Cd2P2O7 (011) surface (P-1, #2) / r2SCAN / surface energy σ 0.44 J m⁻²